DFT results

crystal; space group; theory; ΔEf [eV/atom]
LiAgPbBr4; Imma, no. 74; r²SCAN+rVV10; -1.03
NiCu3; Pmmm; r²SCAN; 0.03